Simulation summary

YZn2AlSi (Imm2) by r²SCAN => electron-phonon coupling parameter 0.294, electron mean free path at 300 K 8.750 nm
Zn₂CuZr (F-43m) by r²SCAN => electron-phonon coupling parameter 0.445, electron mean free path at 300 K 6.335 nm
Heusler InNi₂Mg by GGA-PBEsol (remark: doubtful: two programs disagree under PBEsol) => electron-phonon coupling parameter 0.244
PtLa₂Ge (Amm2) by r²SCAN => electron-phonon coupling parameter 0.318, electron mean free path at 300 K 6.870 nm
Ti₂HfSi₆ (C222) by r²SCAN => electron-phonon coupling parameter 0.372, electron mean free path at 300 K 8.765 nm
MoNbTaSi₆ (P2) by r²SCAN => electron-phonon coupling parameter 0.317, electron mean free path at 300 K 7.722 nm
WP2 (C2/m), +3.6% shear strain between [100] and [010] by GGA-PBEsol => electron-phonon coupling parameter 0.329, electron mean free path at 300 K 6.195 nm
ordered Mo₀.₃₇₅W₀.₆₂₅ (C2), in the unit cell of Nb₃W₅ by r²SCAN => electron-phonon coupling parameter 0.326, electron mean free path at 300 K 14.10 nm
ZnSr (Cmcm) by r²SCAN => electron-phonon coupling parameter 0.558, electron mean free path at 300 K 5.011 nm
MoHfTa₂P₄ (Pmm2) by r²SCAN (remark: doubtful) => electron-phonon coupling parameter 0.088, electron mean free path at 300 K 18.10 nm
SnAuBa (Imm2) by r²SCAN => electron-phonon coupling parameter 0.292, electron mean free path at 300 K 13.00 nm
InCuPtHf (F-43m) by r²SCAN => electron-phonon coupling parameter 0.496, electron mean free path at 300 K 4.436 nm
NiPdGe₂ (Pmc2₁) by r²SCAN => electron-phonon coupling parameter 0.278, electron mean free path at 300 K 10.55 nm
AgLa (Pm-3m), in the unit cell of LaIn by GGA-PBEsol => electron-phonon coupling parameter 0.704, electron mean free path at 300 K 3.235 nm
CuPdRhHf (Pmmm) by r²SCAN => electron-phonon coupling parameter 0.108, electron mean free path at 300 K 32.77 nm
WNb (Pm-3m) by GGA-PBEsol => electron-phonon coupling parameter 0.255, electron mean free path at 300 K 17.75 nm
NiCuRu₂ (Pmm2), in the unit cell of Ru₂PtNi by r²SCAN => electron-phonon coupling parameter 0.400, electron mean free path at 300 K 4.557 nm
GaCuRh₂ (Fm-3m), in the unit cell of Rh₂CuSn by r²SCAN => electron-phonon coupling parameter 0.303, electron mean free path at 300 K 9.256 nm
ZnNbTi₂ (Fm-3m) by r²SCAN => electron-phonon coupling parameter 0.787, electron mean free path at 300 K 2.128 nm
Mo4CuPt3 (Amm2) by r²SCAN => electron-phonon coupling parameter 0.399, electron mean free path at 300 K 5.089 nm
Nb₂Hf₂CN (Cmmm), in the unit cell of Hf₂Zr₂CN by GGA-PBEsol => electron-phonon coupling parameter 0.582, electron mean free path at 300 K 3.438 nm
YLaMg (Cmcm) by r²SCAN => electron-phonon coupling parameter 0.696, electron mean free path at 300 K 2.470 nm
YCaGe₂ (Amm2), in the unit cell of CaYSi₂ by GGA-PBEsol => electron-phonon coupling parameter 0.341, electron mean free path at 300 K 6.118 nm
InCu₂Y₂ (Immm) by r²SCAN => electron-phonon coupling parameter 0.473, electron mean free path at 300 K 4.012 nm
WV₃Si₂ (Fmm2) by r²SCAN => electron-phonon coupling parameter 0.879, electron mean free path at 300 K 1.813 nm
NiCo₃Si₈ (Pm-3m) by r²SCAN => electron-phonon coupling parameter 0.291, electron mean free path at 300 K 15.83 nm
NbV2CN2 (Amm2), on the lattice of NbMo2CN2 by GGA-PBEsol => electron-phonon coupling parameter 0.410, electron mean free path at 300 K 2.946 nm
ordered Zr₁.₅Ti₁.₅C₂ (C2) by r²SCAN => electron-phonon coupling parameter 0.546, electron mean free path at 300 K 2.414 nm
TiZr₂C₃ (Immm) by r²SCAN => electron-phonon coupling parameter 0.250, electron mean free path at 300 K 15.41 nm
NbZrTa2N4 (Pmm2) by r²SCAN => electron-phonon coupling parameter 0.417, electron mean free path at 300 K 5.356 nm
VW₂Si₆ (C222) by r²SCAN => electron-phonon coupling parameter 0.229, electron mean free path at 300 K 8.896 nm
MnP-type NiSi (Pnma), -3% axial strain along [001] at fixed cross-section by GGA-PBEsol => electron-phonon coupling parameter 0.204, electron mean free path at 300 K 16.51 nm